Calculated properties

1. AlScN2 (space group R3m, #160), at a pressure of 8 GPa: PBEsol mean atomic volume 11.8 A^3/atom
2. valentinite (antimony trioxide): r²SCAN+D3(BJ) average high-frequency dielectric constant 4.777, directionally averaged long-wavelength refractive index 2.186; vs observed: refractive index = 2.35 (valentinite, at 589 nm, anisotropic crystal)
3. Sn3V (space group I4/mmm, #139): PBEsol DOS within ~0.2 eV of EF 0.824 states/eV per atom, average Fermi velocity 4.009 10⁵ m/s, degree of spin polarisation around EF 39.61 %
4. ThLaN2I (space group P21/m, #11): PBEsol (remark: doubtful) reciprocal of the direction-averaged inverse hole effective mass 1.537 mₑ